PBE predicts that Zn4CdS3Se2 [Cm] has an energy of formation of -0.74 eV per atom.
r2SCAN+D3(BJ) predicts that a two-dimensional structure of BiSbSeTe2 [P2/m] (1L) has an energy of formation of -0.21 eV per atom.
SevenNet-0 (machine-learned potential) predicts that Sc2InAl2N5 [Imm2] has an energy of formation of -1.12 eV per atom.
PBE+D3(BJ) gives PtPdS4 [P2/m] an energy of formation of -0.39 eV per atom.
optB86b-vdW gives KNaTaNbO6 [Pmmm] (remark: doubtful: it includes the strain energy of another functional's geometry) an energy of formation of -2.80 eV per atom.
PBE+D3(BJ) gives a two-dimensional structure of BiAsSeTe2 [R3m] (1L) an energy of formation of -0.08 eV per atom.
PET-OMat-S (machine-learned potential) predicts that Ru2Co3AgAl6 [P-3m1] has an energy of formation of -0.49 eV per atom.
r²SCAN predicts that Sn3Si5 [Amm2] has an energy of formation of 0.16 eV per atom.